H-covered Ge(100)-p(2×1) with all dimers doubly occupied (one H per dimer Ge), Cl atom (bonded to Ge of the surface) of the adsorbed product of the step Ge-H* + BCl3 → Ge-Cl* + BHCl2, adsorbed at a surface density of 0.78 × 10¹⁴ per cm²; HSE06 ΔSCF on r²SCAN+rVV10 geometries (remark: the product may have lower forms); binding energy E_b of the chlorine 2p3/2 level with respect to the vacuum level of the surface without adsorbates (calibrated to one measured line) 203.07 eV